Calculated properties

gas-phase reaction TiCl(OH)3 → Ti(OH)3 + Cl by ωB97M-V//PBE0-D3(BJ) -> reaction enthalpy for bond cleavage at 298 K 396.1 kJ/mol, ΔG_rxn at 298 K and 1 bar 356 kJ/mol, ΔG_rxn at 500 K and 1 bar 328 kJ/mol, ΔG_rxn at 700 K and 1 bar 301 kJ/mol
gas-phase reaction PH2Me → PH2 + Me by ωB97M(2)//PBE0-D3(BJ) -> reaction enthalpy for bond cleavage at 298 K 305.2 kJ/mol
gas-phase reaction TiCp2Me2 → TiCp2Me + Me by PBE0-D3(BJ) -> reaction enthalpy for bond cleavage at 298 K 165.6 kJ/mol, entropy of reaction at 298 K and 1 bar 181 J/(mol K)
gas-phase reaction YBr3 → YBr2 + Br by ωB97M(2)//PBE0-D3(BJ) (remark: not checked against measurements) -> reaction enthalpy for bond cleavage at 298 K 445.0 kJ/mol
gas-phase reaction HfCl3(SH) → HfCl3 + SH by CCSD(T)//PBE0-D3(BJ) (remark: not checked against measurements) -> reaction enthalpy for bond cleavage at 298 K 386.1 kJ/mol
gas-phase reaction LaCl3(NHMe2) → LaCl3 + HNMe2 by r2SCAN-D4//PBE0-D3(BJ) (remark: not checked against measurements) -> reaction enthalpy for bond cleavage at 298 K 129.3 kJ/mol
gas-phase reaction Hf(nBu)Cl3 → HfCl3 + nBu by r2SCAN-D4//PBE0-D3(BJ) (remark: not checked against measurements) -> reaction enthalpy for bond cleavage at 298 K 286.8 kJ/mol
gas-phase reaction GaHMe2 → GaMe2 + H by PBE0-D3(BJ) (remark: not checked against measurements) -> reaction enthalpy for bond cleavage at 298 K 323.8 kJ/mol, entropy of reaction at 298 K and 1 bar 115 J/(mol K)
gas-phase reaction SnCl2(SMe2) → SnCl2 + Me2S by CCSD(T)//PBE0-D3(BJ) (remark: not checked against measurements) -> reaction enthalpy for bond cleavage at 298 K 79.6 kJ/mol
the gas-phase reaction BF3(NCMe) → BF3 + MeCN, NCMe: acetonitrile by ωB97M(2)//PBE0-D3(BJ) (remark: this method missed its lab check) -> reaction enthalpy for bond cleavage at 298 K 27.6 kJ/mol
gas-phase reaction Mo(CO)5(OH2) → Mo(CO)5 + H2O by PBE0-D3(BJ) (remark: this method missed its lab check) -> reaction enthalpy for bond cleavage at 298 K 73.6 kJ/mol, entropy of reaction at 298 K and 1 bar 117 J/(mol K)
gas-phase reaction Sr(iPr-fmd)2 → Sr(iPr-fmd) + iPr-fmd, iPr-fmd: N,N'-diisopropylformamidinato by PBE0-D3(BJ) (remark: not checked against measurements) -> reaction enthalpy for bond cleavage at 298 K 404.7 kJ/mol, entropy of reaction at 298 K and 1 bar 203 J/(mol K)
gas-phase reaction PH3 → PH2 + H by CCSD(T)//PBE0-D3(BJ) -> reaction enthalpy for bond cleavage at 298 K 342.1 kJ/mol
gas-phase reaction RhCl(PF3)2 → RhCl(PF3) + PF3 by CCSD(T)//PBE0-D3(BJ) (remark: not checked against measurements; spin-orbit coupling is treated only roughly; a ground state's spin is unsure) -> reaction enthalpy for bond cleavage at 298 K 214.4 kJ/mol
the gas-phase reaction MoCl5(OtBu) → MoCl5 + OtBu by ωB97M(2)//PBE0-D3(BJ) (remark: not checked against measurements) -> reaction enthalpy for bond cleavage at 298 K 223.4 kJ/mol
the gas-phase reaction BF3(NH2Me) → BF3 + MeNH2 by r2SCAN-D4//PBE0-D3(BJ) (remark: this method missed its lab check) -> reaction enthalpy for bond cleavage at 298 K 109.9 kJ/mol
gas-phase reaction PMe2(NEtMe) → PMe2 + NEtMe by ωB97M(2)//PBE0-D3(BJ) (remark: not checked against measurements) -> reaction enthalpy for bond cleavage at 298 K 297.8 kJ/mol
the gas-phase reaction SiH3Br → SiH2Br + H by CCSD(T)//PBE0-D3(BJ) -> reaction enthalpy for bond cleavage at 298 K 381.3 kJ/mol
gas-phase reaction SiH2Br2 → SiHBr2 + H by PBE0-D3(BJ) -> reaction enthalpy for bond cleavage at 298 K 353.9 kJ/mol, entropy of reaction at 298 K and 1 bar 124 J/(mol K)
gas-phase reaction Se(CF3)2 → Se(CF3) + CF3 by r2SCAN-D4//PBE0-D3(BJ) -> reaction enthalpy for bond cleavage at 298 K 249.8 kJ/mol
gas-phase reaction Ag(hfac)(py) → Ag(hfac) + pyridine, hfac: hexafluoroacetylacetonato, py: pyridine by PBE0-D3(BJ) (remark: not checked against measurements) -> reaction enthalpy for bond cleavage at 298 K 118.3 kJ/mol, entropy of reaction at 298 K and 1 bar 160 J/(mol K)
gas-phase reaction VCl3(NHMe) → VCl3 + NHMe by PBE0-D3(BJ) (remark: not checked against measurements) -> reaction enthalpy for bond cleavage at 298 K 267.7 kJ/mol, entropy of reaction at 298 K and 1 bar 172 J/(mol K)
the gas-phase reaction NHBr2 → NBr2 + H by ωB97M-V//PBE0-D3(BJ) (remark: not checked against measurements) -> reaction enthalpy for bond cleavage at 298 K 350.0 kJ/mol, ΔG_rxn at 298 K and 1 bar 317 kJ/mol, ΔG_rxn at 500 K and 1 bar 293 kJ/mol, ΔG_rxn at 700 K and 1 bar 269 kJ/mol
gas-phase reaction Si(NEtMe)(OMe)3 → Si(NEtMe)(OMe)2 + OMe by CCSD(T)//PBE0-D3(BJ) (remark: not checked against measurements) -> reaction enthalpy for bond cleavage at 298 K 517.9 kJ/mol